Relaxed structures from a DFT study of AlAs (F-43m); in tension along [210]

They can include metastable forms, forms that only their symmetry keeps from distorting, and reference structures, such as a clean host or a free molecule. Many lattices were held, and may come from another functional.

The crystal (AlAs), relaxed in r2SCAN with its tensile strain held at 1% and its other strains free:
{"group": "C2", "cell": {"a": 5.673, "b": 5.653, "c": 4.017, "beta": 134.53}, "sites": [["Al", "2b", 0, 0.0005, 0.5], ["As", "2a", 0, 0.7495, 0]]}

The crystal (AlAs), relaxed in r2SCAN with its tensile strain held at 2.5% and its other strains free:
{"group": "C2", "cell": {"a": 5.671, "b": 5.618, "c": 4.02, "beta": 133.82}, "sites": [["Al", "2a", 0, 0.0013, 0], ["As", "2b", 0, 0.7487, 0.5]]}

The crystal (AlAs), relaxed in r2SCAN with its tensile strain held at 5% and its other strains free:
{"group": "C2", "cell": {"a": 5.678, "b": 5.561, "c": 4.027, "beta": 132.69}, "sites": [["Al", "2a", 0, 0.0026, 0], ["As", "2b", 0, 0.7474, 0.5]]}

The crystal (AlAs), relaxed in r2SCAN with its tensile strain held at 7.5% and its other strains free:
{"group": "C2", "cell": {"a": 5.698, "b": 5.494, "c": 4.034, "beta": 131.63}, "sites": [["Al", "2a", 0, 0.0039, 0], ["As", "2b", 0, 0.7461, 0.5]]}

The crystal (AlAs), relaxed in r2SCAN with its tensile strain held at 10% and its other strains free:
{"group": "C2", "cell": {"a": 5.734, "b": 5.433, "c": 4.042, "beta": 130.66}, "sites": [["Al", "2a", 0, 0.0052, 0], ["As", "2b", 0, 0.7448, 0.5]]}

The crystal (AlAs), relaxed in r2SCAN with its tensile strain held at 12.5% and its other strains free:
{"group": "C2", "cell": {"a": 5.774, "b": 5.355, "c": 4.049, "beta": 129.72}, "sites": [["Al", "2a", 0, 0.0065, 0], ["As", "2b", 0, 0.7435, 0.5]]}

The crystal (AlAs), relaxed in r2SCAN with its tensile strain held at 15% and its other strains free:
{"group": "C2", "cell": {"a": 5.832, "b": 5.279, "c": 4.055, "beta": 128.87}, "sites": [["Al", "2a", 0, 0.0079, 0], ["As", "2b", 0, 0.7421, 0.5]]}

The crystal (AlAs), relaxed in r2SCAN with its tensile strain held at 17.5% and its other strains free:
{"group": "C2", "cell": {"a": 5.898, "b": 5.193, "c": 4.061, "beta": 128.09}, "sites": [["Al", "2b", 0, 0.0093, 0.5], ["As", "2a", 0, 0.7407, 0]]}

The crystal (AlAs), relaxed in r2SCAN with its tensile strain held at 20% and its other strains free:
{"group": "C2", "cell": {"a": 5.977, "b": 5.105, "c": 4.067, "beta": 127.39}, "sites": [["Al", "2a", 0, 0.0108, 0], ["As", "2b", 0, 0.7392, 0.5]]}

The crystal (AlAs), relaxed in r2SCAN with its tensile strain held at 22.5% and its other strains free:
{"group": "C2", "cell": {"a": 6.057, "b": 5.009, "c": 4.07, "beta": 126.7}, "sites": [["Al", "2b", 0, 0.0126, 0.5], ["As", "2a", 0, 0.7374, 0]]}

The crystal (AlAs), relaxed in r2SCAN with its tensile strain held at 25% and its other strains free:
{"group": "C2", "cell": {"a": 6.141, "b": 4.906, "c": 4.071, "beta": 126.03}, "sites": [["Al", "2b", 0, 0.0146, 0.5], ["As", "2a", 0, 0.7354, 0]]}

The crystal (AlAs), relaxed in r2SCAN with its tensile strain held at 30% and its other strains free:
{"group": "C2", "cell": {"a": 6.315, "b": 4.624, "c": 4.053, "beta": 124.69}, "sites": [["Al", "2a", 0, 0.0231, 0], ["As", "2b", 0, 0.7269, 0.5]]}

The crystal (AlAs), relaxed in r2SCAN with its tensile strain held at 27.5% and its other strains free:
{"group": "C2", "cell": {"a": 6.23, "b": 4.764, "c": 4.064, "beta": 125.38}, "sites": [["Al", "2a", 0, 0.0187, 0], ["As", "2b", 0, 0.7313, 0.5]]}

The crystal (AlAs), relaxed in PBEsol with its tensile strain held at 1% and its other strains free:
{"group": "C2", "cell": {"a": 5.668, "b": 5.653, "c": 4.014, "beta": 134.49}, "sites": [["Al", "2a", 0, 0.0006, 0], ["As", "2b", 0, 0.7494, 0.5]]}

The crystal (AlAs), relaxed in PBEsol with its tensile strain held at 2.5% and its other strains free:
{"group": "C2", "cell": {"a": 5.669, "b": 5.614, "c": 4.02, "beta": 133.8}, "sites": [["Al", "2a", 0, 0.0014, 0], ["As", "2b", 0, 0.7486, 0.5]]}

The crystal (AlAs), relaxed in PBEsol with its tensile strain held at 5% and its other strains free:
{"group": "C2", "cell": {"a": 5.677, "b": 5.55, "c": 4.026, "beta": 132.68}, "sites": [["Al", "2a", 0, 0.0028, 0], ["As", "2b", 0, 0.7472, 0.5]]}

The crystal (AlAs), relaxed in PBEsol with its tensile strain held at 7.5% and its other strains free:
{"group": "C2", "cell": {"a": 5.699, "b": 5.483, "c": 4.033, "beta": 131.63}, "sites": [["Al", "2a", 0, 0.0043, 0], ["As", "2b", 0, 0.7457, 0.5]]}

The crystal (AlAs), relaxed in PBEsol with its tensile strain held at 10% and its other strains free:
{"group": "C2", "cell": {"a": 5.733, "b": 5.41, "c": 4.04, "beta": 130.65}, "sites": [["Al", "2a", 0, 0.0058, 0], ["As", "2b", 0, 0.7442, 0.5]]}

The crystal (AlAs), relaxed in PBEsol with its tensile strain held at 12.5% and its other strains free:
{"group": "C2", "cell": {"a": 5.781, "b": 5.328, "c": 4.046, "beta": 129.74}, "sites": [["Al", "2a", 0, 0.0074, 0], ["As", "2b", 0, 0.7426, 0.5]]}

The crystal (AlAs), relaxed in PBEsol with its tensile strain held at 15% and its other strains free:
{"group": "C2", "cell": {"a": 5.844, "b": 5.233, "c": 4.054, "beta": 128.94}, "sites": [["Al", "2a", 0, 0.0092, 0], ["As", "2b", 0, 0.7408, 0.5]]}

The crystal (AlAs), relaxed in PBEsol with its tensile strain held at 17.5% and its other strains free:
{"group": "C2", "cell": {"a": 5.92, "b": 5.125, "c": 4.062, "beta": 128.23}, "sites": [["Al", "2a", 0, 0.0111, 0], ["As", "2b", 0, 0.7389, 0.5]]}

The crystal (AlAs), relaxed in PBEsol with its tensile strain held at 20% and its other strains free:
{"group": "C2", "cell": {"a": 6.009, "b": 4.973, "c": 4.066, "beta": 127.58}, "sites": [["Al", "2a", 0, 0.0147, 0], ["As", "2b", 0, 0.7353, 0.5]]}

The crystal (AlAs), relaxed in PBEsol with its tensile strain held at 21% and its other strains free:
{"group": "C2", "cell": {"a": 6.051, "b": 4.897, "c": 4.067, "beta": 127.36}, "sites": [["Al", "2a", 0, 0.0165, 0], ["As", "2b", 0, 0.7335, 0.5]]}

The crystal (AlAs), relaxed in PBEsol with its tensile strain held at 23.75% and its other strains free:
{"group": "C2", "cell": {"a": 6.172, "b": 4.634, "c": 4.056, "beta": 126.74}, "sites": [["Al", "2b", 0, 0.0245, 0.5], ["As", "2a", 0, 0.7255, 0]]}

The crystal (AlAs), relaxed in PBEsol with its tensile strain held at 23.13% and its other strains free:
{"group": "C2", "cell": {"a": 6.142, "b": 4.702, "c": 4.059, "beta": 126.87}, "sites": [["Al", "2b", 0, 0.0223, 0.5], ["As", "2a", 0, 0.7277, 0]]}

The crystal (AlAs), relaxed in PBEsol with its tensile strain held at 21.83% and its other strains free:
{"group": "C2", "cell": {"a": 6.083, "b": 4.83, "c": 4.063, "beta": 127.14}, "sites": [["Al", "2a", 0, 0.0185, 0], ["As", "2b", 0, 0.7315, 0.5]]}

The crystal (AlAs), relaxed in PBEsol with its tensile strain held at 22.5% and its other strains free:
{"group": "C2", "cell": {"a": 6.115, "b": 4.764, "c": 4.064, "beta": 127.03}, "sites": [["Al", "2b", 0, 0.0203, 0.5], ["As", "2a", 0, 0.7297, 0]]}

The crystal (AlAs), relaxed in RPBE with its tensile strain held at 1% and its other strains free:
{"group": "C2", "cell": {"a": 5.766, "b": 5.747, "c": 4.082, "beta": 134.52}, "sites": [["Al", "2b", 0, 0.0005, 0.5], ["As", "2a", 0, 0.7495, 0]]}

The crystal (AlAs), relaxed in RPBE with its tensile strain held at 2.5% and its other strains free:
{"group": "C2", "cell": {"a": 5.768, "b": 5.713, "c": 4.086, "beta": 133.83}, "sites": [["Al", "2a", 0, 0.0013, 0], ["As", "2b", 0, 0.7487, 0.5]]}

The crystal (AlAs), relaxed in RPBE with its tensile strain held at 5% and its other strains free:
{"group": "C2", "cell": {"a": 5.775, "b": 5.657, "c": 4.093, "beta": 132.71}, "sites": [["Al", "2a", 0, 0.0024, 0], ["As", "2b", 0, 0.7476, 0.5]]}

The crystal (AlAs), relaxed in RPBE with its tensile strain held at 7.5% and its other strains free:
{"group": "C2", "cell": {"a": 5.795, "b": 5.601, "c": 4.099, "beta": 131.64}, "sites": [["Al", "2a", 0, 0.0036, 0], ["As", "2b", 0, 0.7464, 0.5]]}

The crystal (AlAs), relaxed in RPBE with its tensile strain held at 10% and its other strains free:
{"group": "C2", "cell": {"a": 5.826, "b": 5.541, "c": 4.105, "beta": 130.63}, "sites": [["Al", "2a", 0, 0.0048, 0], ["As", "2b", 0, 0.7452, 0.5]]}

The crystal (AlAs), relaxed in RPBE with its tensile strain held at 12.5% and its other strains free:
{"group": "C2", "cell": {"a": 5.867, "b": 5.477, "c": 4.111, "beta": 129.68}, "sites": [["Al", "2a", 0, 0.006, 0], ["As", "2b", 0, 0.744, 0.5]]}

The crystal (AlAs), relaxed in RPBE with its tensile strain held at 15% and its other strains free:
{"group": "C2", "cell": {"a": 5.921, "b": 5.407, "c": 4.116, "beta": 128.81}, "sites": [["Al", "2b", 0, 0.0072, 0.5], ["As", "2a", 0, 0.7428, 0]]}

The crystal (AlAs), relaxed in RPBE with its tensile strain held at 17.5% and its other strains free:
{"group": "C2", "cell": {"a": 5.985, "b": 5.332, "c": 4.121, "beta": 127.99}, "sites": [["Al", "2b", 0, 0.0085, 0.5], ["As", "2a", 0, 0.7415, 0]]}

The crystal (AlAs), relaxed in RPBE with its tensile strain held at 20% and its other strains free:
{"group": "C2", "cell": {"a": 6.055, "b": 5.252, "c": 4.124, "beta": 127.22}, "sites": [["Al", "2a", 0, 0.0098, 0], ["As", "2b", 0, 0.7402, 0.5]]}

The crystal (AlAs), relaxed in RPBE with its tensile strain held at 22.5% and its other strains free:
{"group": "C2", "cell": {"a": 6.132, "b": 5.165, "c": 4.127, "beta": 126.49}, "sites": [["Al", "2b", 0, 0.0113, 0.5], ["As", "2a", 0, 0.7387, 0]]}

The crystal (AlAs), relaxed in RPBE with its tensile strain held at 30% and its other strains free:
{"group": "C2", "cell": {"a": 6.413, "b": 4.654, "c": 4.105, "beta": 124.58}, "sites": [["Al", "2b", 0, 0.0256, 0.5], ["As", "2a", 0, 0.7244, 0]]}

The crystal (AlAs), relaxed in RPBE with its tensile strain held at 25% and its other strains free:
{"group": "C2", "cell": {"a": 6.216, "b": 5.048, "c": 4.127, "beta": 125.81}, "sites": [["Al", "2b", 0, 0.0139, 0.5], ["As", "2a", 0, 0.7361, 0]]}

The crystal (AlAs), relaxed in RPBE with its tensile strain held at 28.75% and its other strains free:
{"group": "C2", "cell": {"a": 6.356, "b": 4.8, "c": 4.116, "beta": 124.86}, "sites": [["Al", "2a", 0, 0.0204, 0], ["As", "2b", 0, 0.7296, 0.5]]}

The crystal (AlAs), relaxed in RPBE with its tensile strain held at 27.5% and its other strains free:
{"group": "C2", "cell": {"a": 6.309, "b": 4.885, "c": 4.12, "beta": 125.17}, "sites": [["Al", "2a", 0, 0.0181, 0], ["As", "2b", 0, 0.7319, 0.5]]}

The crystal (AlAs), relaxed in RPBE with its tensile strain held at 26.35% and its other strains free:
{"group": "C2", "cell": {"a": 6.261, "b": 4.974, "c": 4.126, "beta": 125.45}, "sites": [["Al", "2b", 0, 0.0156, 0.5], ["As", "2a", 0, 0.7344, 0]]}
